Simulation summary

amorphous TiO2 with 4.1 OH per nm², tetrakis(dimethylamido)hafnium adsorbed on a full inhibitor layer of 3-hexyne (bound by hexyne + H* → C6H11*; 2.7 per nm²), less one molecule per cell,, 1.46 nm² cell, gas at 10 Pa by transition-state theory on HSE06-D3(BJ)//r2SCAN+rVV10 (remark: not checked against measurements; it binds more strongly between the inhibitors; one patch of a glass that a learned potential made; rates may be too high at low temperature; with estimated vibrations) → log10 of the equilibrium fractional coverage by the intact molecule, ignoring reactions (250 °C) -7.1
H_i in a-In-Ga-Zn-O (In:Ga:Zn = 2:1:3), 162-atom supercell, sample 1 by DD-PBE0 + transition-state theory with r2SCAN prefactors (remark: a learned potential made the glass; the activation energy is too high, to judge by measurements) → activation energy of the defect's diffusivity (charge +1, 100 to 400 °C) 1.38 eV, log10 of the diffusivity's Arrhenius prefactor in cm²/s (charge +1, 100 to 400 °C) -1.5
LuOs$_{2}$Si$_{2}$ [I4/mmm], structure optimized with r2SCAN by r2SCAN with spin–orbit coupling + Boltzmann transport with a constant mean free path (remark: the same calculation in r2SCAN missed its lab check) → ordinary weak-field Hall coefficient at 295 K (negative if electron-like) (field along a) 1.55 ×10⁻¹⁰ m³/C, ordinary weak-field Hall coefficient at 295 K (negative if electron-like) (field along c) 1.93 ×10⁻¹⁰ m³/C, ordinary weak-field Hall coefficient at 295 K (negative if electron-like) (averaged over directions) 1.68 ×10⁻¹⁰ m³/C
a-ZrO$_{2}$, reaction Zr-O + H2O → Zr-OH + H-O of one molecule with one Zr-O bond, one typical bond, r = 2.05 Å, θ(Zr–O–Zr) = 98°/140° to it, nearest neighbors of attacked Zr: 7 O, of leaving O: 3 Zr by PBE0-D3(BJ) on r2SCAN+rVV10 geometries (remark: a learned potential made the glass; the attacked bond doesn't fully break) → calculated gap of the cell at Γ (at the transition state) 5.93 eV, calculated gap of the cell at Γ (in the product) 5.90 eV